DFT results

When N on O's site with added H near the interface of amorphous HfO2 on amorphous In2O3 (5.5 Å into the amorphous In2O3 from interface 1) is calculated with HISS (remark: one site in one model; one charge is only metastable; the glass itself may hold the carrier; the passivant doesn't stay bonded at the defect; includes a wider rearrangement of the stack; an unsure charge correction; its depth differs with its charge; the same calculation in HSE06 missed its lab check), the Et − Ev (+6/0), a-In₂O₃ is 3.09 eV.

When the reaction SiH3N(CH3)2* → N(CH3)2* + SiH3* on Si-terminated C54-TiSi2(111) precovered with 13.2 F per nm² (1.36 nm² cell) is calculated with optB88-vdW//rev-vdW-DF2 (remark: the same calculation in rev-vdW-DF2 missed its lab check on clean surfaces' barriers; the layer has a lower arrangement that the search missed; the barrier may be too high, as the path starts above the reactants' lowest state; the surface itself rearranges; counts from the reactant's rearranged layer; the top may be too high, as its layer is in a higher form than the reactant's; the search may have missed a lower arrangement of the layer; may include a further rebuilding of the surface; the layer is metastable; any barrier to entering the layer is left out), the Ea,app (from the gas-phase reactant) is -0.06 eV.

We ran HISS + one-dimensional multiphonon theory with HSE06 coupling on the Y_Zr-Va_O complex in ordered Hf₀.₅Zr₀.₅O₂ (space group Pc) (at an O site coordinated by 1 Hf and 2 Zr (mean distance 2.11 Å), magnetic moment 0 μB in charge state -1 and 1 μB in charge state -2, metastable configuration in charge state -1) (remark: one charge is never the lowest (negative U); the pair isn't bound at some charges; such values missed their lab check badly, and real capture can be far faster) and found that its direct multiphonon electron capture cross-section at 300 K, charge state -1 is 8.7e-18 cm².

When ZrO₂ in the tetragonal P42/nmc phase with 9.38% lanthanum and 9.38% vanadium substitution on the cation sublattice (unstressed, disorder represented by a single Zr₂₆La₃V₃O₆₄ quasirandom cell) is calculated with GGA-PBEsol (remark: the same calculation in r2SCAN+rVV10 missed its lab check; the tetragonal cell is distorted, and is tetragonal only on average), the ⟨ε^S⟩, static relative permittivity is 36.7, the smallest principal value of εr^S (static) is 26.7, the intermediate principal static dielectric constant at constant strain is 37.6 and the highest principal static relative permittivity at constant strain is 45.7.

We ran PBEsol ΔSCF on r²SCAN+rVV10 geometries on an N atom (in C4H13N2OTi; bonded to 2 C and Ti, and to Ta of the surface) of the adsorbed product of the step O-Ti(NMe2)3* + H2O → O-Ti(NMe2)2(OH)* + HNMe2 (earlier: Ti(NMe2)4 binds at O-H and loses NMe2 as HNMe2) on amorphous Ta₂O₅ with 4.7 OH groups/nm² (adsorbed at a surface density of 0.79 × 10¹⁴ per cm²) (remark: not checked against measurements; one small patch, and a learned potential made the glass; the surface is metastable, as it has a lower form; the product may have lower forms) and found that its ΔEB(N 1s) relative to N bound to 2 C and Ti in TDMAT vapor is -0.28 eV.

We ran HSE on an H-occupied O vacancy in amorphous In-Ga oxide with In:Ga = 2:1 (mean over the 9 sites having 2 In and 1 Ga as neighbours) (remark: a learned potential made the glass; not checked against measurements; leaves out levels buried in the valence band; some of its traps are shallow in r2SCAN, and may ionise in a larger cell) and found that its occupied defect-state KS energy minus CBM energy, charge -1 is -0.69 eV.

We ran ωB97M-V/SMD//B3LYP-D4 on the third transition state in the aqueous cleavage of the Si-N bond of Si(NHSiH3)F2-NHSiH3 (a cluster model of silicon nitride) by HF2⁻ with NH4⁺ (3 further explicit waters, etchant at 1 mol/L, its parts already together, associative path; at this point: Si-F forms) and found that its WBI(Si–N_leaving) is 0.78, its charge of the central Si in Knizia's intrinsic atomic orbital scheme is 1.92 e, its q_IAO(leaving N) is -1.17 e and its WBI of the forming Si–F bond is 0.09.

When interstitial oxygen near the interface of an Al₂O₃ layer on As-terminated In₀.₅Ga₀.₅As(001) (3.1 Å into the In0.5Ga0.5As from interface 1, the upper As-terminated (001) face of In0.5Ga0.5As against Al2O3, bonded to 1 As + 1 Ga at charge 0, bonded to 1 Al + 1 Ga at charge -2) is calculated with HSE (remark: one site in one model; shallow levels aren't counted), the stable charge state across the In₀.₅Ga₀.₅As band gap is 0.00 e.